DFT results

r2SCAN meta-GGA gives the Mg6Se5S(131) surface [C2/m] an ionization potential (IP) of 5.59 eV.
r2SCAN+rVV10 gives Zn7CaO8 [P3m1] an E_form of -1.82 eV per atom.
r2SCAN+U gives ilmenite-type SnMnO3 [R-3] a ΔG(*OH) of 0.95 eV, an overpotential for water oxidation to O₂ of 0.58 V, a ΔG_O* − ΔG_OH* of 1.81 eV and a distance of the descriptor ΔG(*O) − ΔG(*OH) from 1.6 eV of 0.21 eV.
r2SCAN meta-GGA predicts that Li7Mg6 [R-3m] has a bulk modulus of 26 GPa.
HSE06 hybrid DFT gives HfO2 [Pbcn] an E_form of -3.62 eV per atom. In experiments on HfO2 (phase not stated), the formation enthalpy is -273.6 kcal/mol (298.15 K, combustion calorimetry).
r2SCAN+rVV10 gives BiGdS3 [R3c] an average volume per atom of 26.6 Å³/atom.
HSE06 hybrid DFT predicts that Ga4TeSe3 [P63mc] has a calculated minimum direct energy gap of 1.44 eV.
r2SCAN meta-GGA gives AuK3Ge4 [Pmmn] an E_form of -0.32 eV per atom.
r2SCAN meta-GGA predicts that ordered Li2Mg0.5Hg0.5 [P-3m1] has a bulk modulus of 27 GPa.
r2SCAN meta-GGA gives NiY3 [Pnma] a net magnetization of 0.18 μB/atom.
G0W0 from r2SCAN gives Mo2SeS3 [P21/m] a calculated smallest vertical QP gap minus fundamental QP gap (G₀W₀ without e–h interaction) of 0.50 eV.
r2SCAN meta-GGA predicts that the KHg2-type Al2Sr(011) surface has a r2SCAN E_ads(N2, molecular) of -0.51 eV.
the study of doping limits (r2SCAN+rVV10, against HSE06's band edges) gives Tl2Sn2S5 [C2/c] an n-type Fermi-level pinning position below the conduction band edge of 0.203 eV and a p-type pinning level E_pin − E_VBM of 0.31 eV.
r2SCAN+rVV10 gives ScTiP [P4/nmm] an elongation of the Wulff polyhedron of 1, an equilibrium crystal shape (ECS) flatness of 1.171, a surface area fraction of the dominant form on the equilibrium crystal shape of 43 %, a ⟨γ⟩_Wulff of 1.79 J m-2, a formation energy of a 5 nm nanoparticle of -1.025 eV per atom and an equilibrium crystal shape (ECS) sphericity Ψ of 0.92.
r2SCAN meta-GGA gives the (010) surface of Cu2SnSeS2 [Cmc21] (remark: on (010), next to Se and Sn) a H2 dissociation barrier starting from the gas-phase molecule at the r2SCAN level of 0.883 eV, a DFT-r2SCAN transition-state energy for bond cleavage in H2 of 0.88 eV and a r2SCAN dissociative adsorption energy of H2 (adjacent fragments) of 0.11 eV.
HSE06 hybrid DFT predicts that InNb3O9 [P21] has a net magnetization of 0.00 μB/atom.
r2SCAN meta-GGA predicts that the Si3As4(111) surface [P-43m] (remark: may be polar) has a surface energy of 0.80 J m-2.
r2SCAN meta-GGA predicts that ZrNF [P21/c] has an average volume per atom of 12.7 Å³/atom.
HSE06, as a correction to r2SCAN+rVV10 gives the In2O5P(10-2) surface [P-1] an ionization energy (HSE06) of 7.01 eV and an electron affinity χ calculated with HSE06 of 3.56 eV.
r2SCAN meta-GGA gives the Ga2CuLi2(01-12) surface [R-3m] a surface energy of 0.81 J m-2.
HSE06 hybrid DFT predicts that Mg2Na3SbS6 [C2/m] has a calculated E_g of 2.00 eV.
HSE06 hybrid DFT predicts that HfTiO4 [Cmmm] has a calculated E_g of 3.80 eV. Experimentally, HfTiO4 (orthorhombic, Pbcn) has an optical gap of 3.42 eV (film, annealed, indirect allowed transition, XPS Hf:Ti 0.38:0.62, optical absorption).
r2SCAN meta-GGA predicts that CdSrO2 [P4/mmm] has a density ρ of 6.39 g cm⁻³, a formation energy with respect to competing phases of 59 meV atom⁻¹ and an E_coh per atom of 4.19 eV per atom.
r2SCAN+rVV10 gives ZnSb2O6 [P42/mnm] a density ρ of 6.65 g cm⁻³, a formation energy with respect to competing phases of -118 meV atom⁻¹ and an E_coh per atom of 4.38 eV per atom. As measured, it has a density of 6.64 g/cm³ (ordonezite).
HSE06 hybrid DFT predicts that LiAg7Al8O16 [P-6m2] has a calculated E_g of 3.12 eV.
r2SCAN+rVV10 gives Cu2SiTe3 [Cc] an E_form of -0.09 eV per atom.
the study of a defect (r2SCAN+rVV10, against HSE06's band edges) gives the point defect H(i) in Bi4As2Se3 [P-3m1] a defect formation energy for a midgap Fermi level, minimized over the allowed atomic chemical potentials of 1.07 eV.
r2SCAN meta-GGA gives Ag2CuAsS4 [I-4] a calculated minimum direct energy gap of 0.59 eV.
r2SCAN meta-GGA gives Al54AsN53 [R3] a net magnetization of 0.00 μB/atom.
r2SCAN meta-GGA predicts that the (20-21) surface of CaGa2P2 [P63/mmc] (remark: may be polar) has a surface energy of 0.94 J m-2.
r2SCAN meta-GGA predicts that Tl2Ba2CaCu2O8 [I4/mmm] has an E_form of -1.68 eV per atom.
r2SCAN+rVV10, at 300 K with vibrations predicts that Sn3CuBa [I4mm] has an equilibrium volume at room temperature (r2SCAN + phonons) of 26.84 Å³/atom.